DFT (r2SCAN) run on LaAu2Zn5 (Immm, orthorhombic) finished: DOS at the Fermi level (SOC included) = 0.44 per eV per atom
DFT (r2SCAN) run on RhIrGaAl (P4mm) finished: DOS at the Fermi level (SOC included) = 0.31 per eV per atom
DFT (r2SCAN) run on Sr2MgIr3Sn4 (P-4m2) finished: DOS at the Fermi level (SOC included) = 0.61 per eV per atom
DFT (r2SCAN) run on Hf4ZrZn (P4/mmm, tetragonal) finished: DOS at the Fermi level (SOC included) = 1.10 per eV per atom, cohesive energy with SOC = 5.25 eV/atom
DFT (r2SCAN) run on Mg6PtGa (I4/mmm, tetragonal) finished: DOS at the Fermi level (SOC included) = 0.29 per eV per atom
DFT (r2SCAN) run on Mg3Au4Ge (R-3m, rhombohedral) finished: DOS at the Fermi level (SOC included) = 0.29 per eV per atom
DFT (r2SCAN) run on Zr4AuC2P (P-6m2, hexagonal) finished: DOS at the Fermi level (SOC included) = 0.40 per eV per atom
DFT (r2SCAN) run on Ta6Nb (R-3, rhombohedral) finished: DOS at the Fermi level (SOC included) = 1.26 per eV per atom, cohesive energy with SOC = 7.35 eV/atom
DFT (r2SCAN) run on Sc5HfAl2 (Pbam) finished: DOS at the Fermi level (SOC included) = 0.80 per eV per atom, cohesive energy with SOC = 4.39 eV/atom
DFT (r2SCAN) run on CaLa5Sn3 (P6_3/mcm, hexagonal) finished: DOS at the Fermi level (SOC included) = 0.57 per eV per atom
DFT (r2SCAN) run on Zr6SnN (R-3, rhombohedral) finished: DOS at the Fermi level (SOC included) = 0.51 per eV per atom
DFT (r2SCAN) run on LaRhTl (P-62m, hexagonal) finished: DOS at the Fermi level (SOC included) = 0.75 per eV per atom
r2SCAN+U run on TlMn(PO4)2 (R-3, rhombohedral) finished: DOS at the Fermi level (SOC included) = 0.26 per eV per atom
DFT (r2SCAN) run on TiRu4Sn3 (I4/mmm) finished: DOS at the Fermi level (SOC included) = 0.13 per eV per atom
DFT (r2SCAN) run on Ba4HgIn (P4/mmm, tetragonal) finished: DOS at the Fermi level (SOC included) = 0.64 per eV per atom
DFT (r2SCAN) run on TiWP2 (Imm2, orthorhombic) finished: DOS at the Fermi level (SOC included) = 0.09 per eV per atom, cohesive energy with SOC = 5.62 eV/atom
DFT (r2SCAN) run on Hf2WAu (P4/mmm) finished: DOS at the Fermi level (SOC included) = 0.76 per eV per atom
DFT (r2SCAN) run on ScRu2Bi (Fm-3m) finished: DOS at the Fermi level (SOC included) = 0.06 per eV per atom
DFT (r2SCAN) run on ZnGa4Sn (C2/m, monoclinic) finished: DOS at the Fermi level (SOC included) = 0.37 per eV per atom
r2SCAN+rVV10 run on Pa2PBr2 (C2/m) finished: DOS at the Fermi level (SOC included) = 0.69 per eV per atom
DFT (r2SCAN) run on Zr12In3Bi (Pmmm, orthorhombic) finished: DOS at the Fermi level (SOC included) = 0.95 per eV per atom
DFT (r2SCAN) run on Ti5BSb3 (P6_3/mcm, hexagonal) finished: DOS at the Fermi level (SOC included) = 0.37 per eV per atom
DFT (r2SCAN) run on Au8Sn (Immm, orthorhombic) finished: DOS at the Fermi level (SOC included) = 0.33 per eV per atom
DFT (r2SCAN) run on CaNi2Sn (R-3m) finished: DOS at the Fermi level (SOC included) = 0.56 per eV per atom